First-principles data

| Crystal | Space group | System | Method | Remark | Result |
|---|---|---|---|---|---|
| bare TiO₂ anatase (101) surface | - | C atom (bonded to 3 H and Ga; one of 3 alike) of intact adsorbed GaMe3, coverage 0.86 per nm² | r2SCAN ΔSCF on r2SCAN+rVV10 geometries | its lab check passed, but had no case like this | BE(C 1s) relative to E_vac of the surface prior to adsorption (single-line experimental calibration) 288.33 eV |
| amorphous mixed oxide of indium, gallium and zinc in the atomic proportions 2:3:1 | - | Ga atom (bonded to 5 O; 3.44 Å from the defect) at interstitial H (charge +1; as a hydroxyl; nearest metals Zn at 2.5 Å, In at 2.7 Å, Zn at 2.7 Å, In at 2.8 Å and Ga at 3.1 Å) | HSE06 on r2SCAN geometries | such values missed their lab check; a learned potential made the glass; includes a lasting rearrangement of the glass; the sign means little, as η is near 1 | gallium-71 quadrupolar coupling C_Q -17.9 MHz |
| Si₃₀C₁₀O₅₅H₃₀ model of organosilicate glass (SiCOH) with a methyl-to-silicon ratio of 1:3 | - | reaction Si-O + HBr → Si-Br + H-O of one molecule with one Si-O bond, mean over 3 typical bonds | PBE0-D3(BJ) on r2SCAN+rVV10 geometries | barely checked against measurements; the glass is a bond-switching model; probably about 0.2 eV too low, to judge by coupled cluster on molecules; at some sites the attacked bond doesn't fully break; at some sites a higher saddle may lie on the way | barrier height ΔE‡ relative to the infinitely separated molecule and glass 1.50 eV; activation energy Ea from the lowest-energy pre-reaction state at the bond 1.65 eV |
| HfO₂ (hafnium oxide) | No. 29 | N(O) center, charge +2, at a 3-fold site of O, C1 symmetry, local vibrational mode: the only one, mainly a stretch of O-N | RPBE at r2SCAN's lattice | its lab check passed, but had no case like this | harmonic frequency ω 928 cm^-1 |